Computed values

compound  space group  system  theory  result
hexagonal Cd2Hf  P63/mmc, #194  +1% biaxial strain parallel to (0001)  DFT-PBEsol  electronic density of states near the Fermi level (within about 0.4 eV) 0.954 states/eV per atom; ΔE vs. the undeformed cell 2.254 meV per atom; mean in-plane stress (negative in compression) 1.852 GPa
rhombohedral AlGa3P5Tl  R3m, #160  -  DFT-r2SCAN  volume 21.6 A^3/atom